{"compound": "Cr5W4", "space_group": "I4/mmm", "method": "r²SCAN", "formation enthalpy [eV atom⁻¹]": 0.24}
{"compound": "AlScY2O6", "space_group": "C2/m", "method": "HSE06", "a-axis length [Å]": 9.324, "b [Å]": 5.382, "c-axis lattice parameter [Å]": 5.374}